Task: estimate the LDA on r²SCAN+rVV10 geometries result for (0001)-oriented wurtzite Al0.67Sc0.33N between short-circuited titanium-terminated TiN(111) electrodes (8 cation planes thick, ordered alloy with zigzag chains of the rarer cation, rock-salt TiN strained to fit the film, single domain, with 1/3 F added for each outermost cation at its top interface, polarized toward the top interface) (remark: not checked against measurements; the electrode is strained by up to 5.6%; includes any change in the interface's reconstruction).
Answer: energy change from the stoichiometric interface (relative to F2 at 0 K, uncorrected) -4.59 eV per F added